Computed values

[r2SCAN meta-GGA] monazite-type bismuth orthophosphate in P2_1/c: net magnetization = 0.00 μB per atom